DFT results

Mg3Y3PtSi2 (P-62m) was studied in r²SCAN, where its density of states within about 0.2 eV of the Fermi energy equals 0.337 states/eV per atom. the InAl2PSb2 (11-20) surface (P3m1) (6.4 Å film) was studied in MS-B86bl (remark: doubtful: it includes the strain energy of another functional's geometry), where its surface energy equals 0.4 J/m². Within DFT-LDA, Co5Cu2 (R-3m) (remark: doubtful: it includes the strain energy of another functional's geometry) is found to have a formation energy from the elements of 0.1 eV/atom. Within HSE, MgGeSn2O6 (R3) is found to have a theoretical widest DOS gap near the Fermi level EF of 3.071 eV and a theoretical E_gap (HOMO-LUMO) of 3.071 eV.